First-principles data

- Ir₃ReU₂ (P6₃/mmc, No. 194): r2SCAN magnetic moment 0.67 μB per atom
- HfIr12In3B2 (P-4m2): r2SCAN magnetic moment 0.00 μB per atom
- Ru₂Zn₂O₅ (P1̄, No. 2): r2SCAN magnetic moment 0.00 μB per atom
- Ge₂S₃F₂ (P2, No. 3): r²SCAN+rVV10 magnetic moment 0.00 μB per atom
- InLaTe₂ (I4₁/amd, No. 141): rev-vdW-DF2 magnetic moment 0.00 μB per atom
- MoZn₃O₆ (P6₃/mcm, No. 193): r2SCAN magnetic moment 0.00 μB per atom
- ZnFe2GeN4 (Pc): r2SCAN magnetic moment 0.00 μB per atom
- MnK₂Te₂ (Ibam, No. 72): r²SCAN+rVV10 magnetic moment 0.00 μB per atom
- V₂Se₉ (C2/c, No. 15): r²SCAN+rVV10 magnetic moment 0.00 μB per atom
- InVRh₂ (Fm3̄m, No. 225): r2SCAN magnetic moment 0.00 μB per atom
- ThSiO4 (I41/amd): PBE0 magnetic moment 0.00 μB per atom
- Ta₃AlN₆ (Pna2₁, No. 33): r2SCAN magnetic moment 0.00 μB per atom
- VLa₆N (I4mm, No. 107): r2SCAN magnetic moment 0.00 μB per atom
- NbAuN₂ (R3̄m, No. 166): r2SCAN magnetic moment 0.00 μB per atom
- CuSi2N3 (Imm2): r2SCAN magnetic moment 0.00 μB per atom
- Mo₂NiO₆ (P4₂/mnm, No. 136): HSE06 magnetic moment 0.00 μB per atom
- ZnInGeN3 (P3m1): r2SCAN magnetic moment 0.00 μB per atom
- CuRh₂Mo (P6₃/mmc, No. 194): r2SCAN magnetic moment 0.00 μB per atom
- Sn₂NiTe₃ (P2₁/m, No. 11): r²SCAN+rVV10 magnetic moment 0.00 μB per atom
- Sn₂Al₂CuP₅ (P4̄, No. 81): r²SCAN+rVV10 magnetic moment 0.00 μB per atom
- TiHfC₂ (R3̄m, No. 166): r2SCAN magnetic moment 0.00 μB per atom
- Sn₅ZnSr (Cc, No. 9): r2SCAN magnetic moment 0.00 μB per atom
- GaNi₃Mn₂ (C2/m, No. 12): r2SCAN magnetic moment 1.58 μB per atom
- Heusler VRu₂Si: r2SCAN (remark: the magnetic order is undecided) magnetic moment 0.00 μB per atom
- LuB3O6 (Ibam): r2SCAN magnetic moment 0.00 μB per atom
- Hg₂O (Cmcm, No. 63): r²SCAN+rVV10 magnetic moment 0.00 μB per atom
- Ir₃Ru₂Ti₃Si₂O₂₀ (Cmm2, No. 35): r²SCAN+U (remark: the magnetic order is undecided) magnetic moment 0.04 μB per atom
- GaLuO (P2₁/c, No. 14): r2SCAN magnetic moment 0.00 μB per atom
- InSi₂Sb (P2₁, No. 4): r²SCAN+rVV10 magnetic moment 0.00 μB per atom
- ZrAl₂SrO₆ (P1̄, No. 2): r2SCAN magnetic moment 0.00 μB per atom
- Al₂TeS₅ (C2/m, No. 12): r²SCAN+rVV10 magnetic moment 0.00 μB per atom
- GaZrSi₂ (P1̄, No. 2): r2SCAN magnetic moment 0.00 μB per atom